DFT results

| Compound | Symmetry | Case | Theory | Remark | Result |
|---|---|---|---|---|---|
| ordered Cd<sub>0.8</sub>Hg<sub>0.2</sub>Se<sub>0.2</sub>Te<sub>0.8</sub> | Cm, #8 | vanadium atom occupying a Cd lattice site (site 4 of 4), 1 in every 12 substituted | r2SCAN | - | cell length a 7.927 Å; lattice constant b 4.564 Å; unit cell dimension c 18.80 Å; average of the 4 shortest interatomic distances from the doping site 2.726 Å; relative change in volume per atom -0.665 % |
| TeO<sub>3</sub> | R-3c, #167 | B atom occupying a Te lattice site (B<sub>Te</sub>), 1 in every 8 substituted | LDA | - | total magnetization of the cell 0.999 Bohr magnetons; largest on-site spin moment 0.368 Bohr magnetons |
| Ni<sub>3</sub>PtCo<sub>2</sub> | Amm2, #38 | - | PBEsol+SOC | - | magnetic moment per atom 1.0 μB per atom |
| AlAsO<sub>4</sub> | Cmmm, #65 | (100) face, 9.0-Å-thick slab | PBEsol | - | work function 7.6 eV |
| Cs3K2AuAs2 | R-3m | (11-20) surface, 11.9 Å film | N12 | doubtful: it includes the strain energy of another functional's geometry | surface energy γ 0.2 J/m2 |
| fcc Au | - | Nb at a substitutional site (Nb<sub>Au</sub>), 1 in every 27 substituted | rev-vdW-DF2 | - | electronic density of states near the Fermi level (within about 0.4 eV) 0.493 states/eV per atom |
| TaNi3Al2 | P4/mmm | - | HSE06 | - | volume per atom 12 A^3/atom |
| PdAl6Ge2 | P31m | neutral Ge vacancy, 27-atom cell, from the pure elements | optB88-vdW | doubtful: it includes the strain energy of another functional's geometry | energy of formation 0.0 eV |
| PtPS | P2<sub>1</sub>3, #198 | (001) face, 8.7-Å-thick slab | PBEsol | - | mean nearest-neighbor separation 2.230 Å; slab thickness between the outermost nuclei 7.121 Å; min. internuclear distance 2.130 Å |
| Zn<sub>3</sub>TiSc<sub>2</sub> | P4/mmm, #123 | - | PET-MAD-S 1.6 (machine-learned potential) | - | bulk modulus K 81 GPa |
| Co<sub>2</sub>Rh<sub>3</sub>Ru | P3m1, #156 | (11-20) face, 5.3-Å-thick slab | r2SCAN | - | electronic density of states near the Fermi level (within about 0.2 eV) 1.153 states/eV per atom; DOS spin polarization near E<sub>F</sub> -19.47 %; largest on-site spin moment 2.205 Bohr magnetons |
| InGa3P3Sb | P3m1 | (11-20) surface, 4.0 Å film | r2SCAN+rVV10+SOC | doubtful: it includes the strain energy of another functional's geometry | surface energy γ 0.6 J/m2 |
| VNICl<sub>3</sub> | P-1, #2 | - | r2SCAN+D3(BJ) | doubtful | direction-averaged hole mass m<sub>h</sub> (harmonic mean) 1.925 m₀ |
| RhMoO5 | Pmma | - | HSE06 | - | calculated bandgap energy 0.0 eV |
| RhNb<sub>3</sub> | Fm-3m, #225 | (110) face, 4.5-Å-thick slab | r2SCAN+SOC | - | surface energy γ 2.2 J/m2 |
| hexagonal TaB<sub>2</sub> | - | (11-20) face, 7.7-Å-thick slab | r2SCAN | - | mean nearest-neighbor separation 1.981 Å; slab thickness between the outermost nuclei 6.210 Å; min. internuclear distance 1.747 Å |
| Mn<sub>3</sub>Nb<sub>2</sub>Ta | P4/mmm, #123 | neutral Mn-site vacancy (V<sub>Mn</sub>) (next to 4 Nb and 4 Ta), calculated in a cell of 24 atoms | r2SCAN | - | electronic density of states near the Fermi level (within about 0.4 eV) 0.408 states/eV per atom |
| Ba2Au3InGa4 | P-4m2 | - | HSE06 | - | electronic density of states near the Fermi level (within about 0.4 eV) 0.422 states/eV per atom |
| In<sub>3</sub>AuMg<sub>12</sub> | P4/mmm, #123 | Tl atom occupying an In lattice site (Tl<sub>In</sub>) (site 1 of 2), 1 in every 6 substituted | HSE06 | - | electronic density of states near the Fermi level (within about 0.4 eV) 0.382 states/eV per atom |
| CrAg<sub>2</sub>O<sub>2</sub> | P-3m1, #164 | (10-10) face, 10.1-Å-thick slab | PBEsol | - | magnetic moment per atom 0.5 μB per atom |
| Bi<sub>2</sub>Sn<sub>2</sub>Cu<sub>3</sub>Au | P3m1, #156 | (11-20) face, 4.3-Å-thick slab | PBEsol | - | work function 4.3 eV |
| KHSe3 | P-1 | - | PBEsol | - | volume per atom 25 A^3/atom |
| AlAgYLa | P4mm, #99 | Pb atom occupying an Al lattice site (Pb<sub>Al</sub>), 1 in every 8 substituted | r2SCAN+SOC | - | electronic density of states near the Fermi level (within about 0.4 eV) 0.654 states/eV per atom |
| glaserite-type V<sub>2</sub>ScK<sub>3</sub>O<sub>8</sub> | - | Ba atom occupying a K lattice site (Ba<sub>K</sub>) (12-fold site), 11.1% Ba-doped | r2SCAN | - | total magnetization of the cell 0.996 Bohr magnetons; largest on-site spin moment 0.119 Bohr magnetons |